First-principles data

## CaGe2Ir2 (space group #139)
DFT (r2SCAN) results
magnetic moment: 0.00 μB/atom

## As4Ge2Sr3 (space group #10)
DFT (r2SCAN) results
magnetic moment: 0.00 μB/atom

## BiLa5O36Sb6Ti6 (space group #5)
hybrid DFT (HSE06) results
magnetic moment: 0.00 μB/atom

## NH4Mo5S10·2NH3 (space group #6)
r2SCAN+rVV10 results
remark: the magnetic order is undecided
magnetic moment: 0.01 μB/atom

## Li2PbTe2 (space group #164)
DFT (r2SCAN) results
magnetic moment: 0.00 μB/atom

## MgO6Sr3Zr (space group #167)
DFT (r2SCAN) results
magnetic moment: 0.00 μB/atom

## BaMg3Sb3 (space group #194)
DFT (r2SCAN) results
magnetic moment: 0.00 μB/atom

## Nb20S40Sc2Ta (space group #2)
DFT (LDA) results
magnetic moment: 0.00 μB/atom

## MnN2Sc (space group #12)
DFT (r2SCAN) results
magnetic moment: 0.00 μB/atom

## BeGa4Ir6Zn (space group #99)
DFT (r2SCAN) results
magnetic moment: 0.00 μB/atom

## F12MgV2 (space group #147)
r2SCAN+U+rVV10 results
magnetic moment: 0.00 μB/atom

## Cs6O9W2 (space group #87)
DFT (r2SCAN) results
magnetic moment: 0.00 μB/atom